MgZnO2 (P3m1), +1% biaxial strain in the (10-10) plane by GLLB-SC => average electron effective mass 0.33 m_0
LaLuSc2O6 (P-3m1), -0.5% equibiaxial strain in (0001) by r2SCAN => average electron effective mass 0.93 m_0
Ca5ZnO6 (P-6m2), under biaxial strain of +3% in the (0001) plane, other dimensions fixed by r2SCAN => average electron effective mass 0.47 m_0
alpha-germanium(IV) nitride, -2% equibiaxial strain in (0001) by LDA => average electron effective mass 0.29 m_0
Ge3Si3N8 (C2), under biaxial strain of +2% in the (010) plane, other dimensions fixed by PBE => average electron effective mass 0.30 m_0
InVO4 (Cmmm) by PBEsol => average electron effective mass 0.82 m_0
GaBP2 (R3m) by WC => average electron effective mass 0.32 m_0
RbLuTi2O6 (Amm2) by PBEsol => average electron effective mass 2.77 m_0